First-principles data

In the lab, unstrained GaS (P63/mmc) shows a band gap of 2.5 eV. HSE06+D3 gives hexagonal gallium monosulfide (+1.2% shear strain between [1-100] and [0001]) a calculated band gap of 2.55 eV.
LDA gives Al1 Co2 Pt1 [I-4m2] a calculated band gap of 0.00 eV.
HISS predicts that C1 Ge3 [R3m] (-1.5% uniaxial strain along [11-20]) has a calculated band gap of 0.00 eV.
HSE06 gives SrCaO2 [P4/mmm] (at 2 GPa) a calculated band gap of 4.92 eV.